First-principles data

According to r²SCAN+rVV10, Li6CoMnN4 in I222, no. 23 ((001) biaxial strain, ε = -1.5%) (remark: doubtful) has a density of states within about 0.4 eV of the Fermi level of 0.389 states/eV per atom.